DFT results

r2SCAN with HSE06 band edges predicts that tin replacing antimony (SnSb) in Li₃SmSb₂ [P3̄m1] (growth conditions most conducive to defect formation) (remark: further charges may be stable) has a formation energy in the -1 charge state with the Fermi level at the valence band maximum of 0.20 eV.
HSE06 predicts that ZrGe₂O₆ (110) [C2/c] (top layer O, then O and Zr, from the bulk band edges) has an electron affinity (EA) of 2.33 eV.
r²SCAN predicts that a neutral vacant barium site (VBa) in Ba₂MoO₅ [Pna2₁] (under Ba-rich growth conditions, 4a site at x = 0.02, y = 0.21, z = 0.0) has a net magnetic moment change Δμ of 0.0 Bohr magnetons.
r²SCAN gives MnIr₃Al₄ (011) [Pmmm] (top layer MnAl, then IrAl and, on the other side, top layer IrAl, then IrAl and IrAl) a mean surface energy γ of 2.09 J/m² and an average tensile surface stress (τ11 + τ22)/2 of 2.0 N/m.